monoclinic ZrO2, Cl on the O site, charge 0, spin 1/2, on the O site with 3 Zr at a mean 2.09 Å, about C1 symmetry, nucleus: Zr with 7 O at 2.06 to 2.30 Å, 5.58 Å from the atom with the most spin; DFT-HSE06 (remark: hardly checked against measurements for such a metal; the orbital term is left out, and may be large; the isotropic part lacks core polarization); ⁹¹Zr dipolar hyperfine term T (A∥ = a_iso + 2T): 0.31 MHz